First-principles data

the reaction Hf(CH3NCH2)(N(CH3)2)2(Cp)* → Hf(N(CH3)2)2(Cp)* + CH3NCH2* on Si-terminated HfSi(210) (axes b < c < a) / harmonic transition-state theory on r²SCAN+rVV10//rev-vdW-DF2 (remark: the same calculation in rev-vdW-DF2 missed its lab check on barriers; no saddle was found on the path) / log10(k1/s⁻¹), forward step, T = 200 °C: 10.2 / log10(k1/s⁻¹), forward step, T = 300 °C: 11.0 / log10(k1/s⁻¹), forward step, T = 400 °C: 11.5 / log10 kb (s⁻¹ per site, unit coverages) at 300 °C: 2.7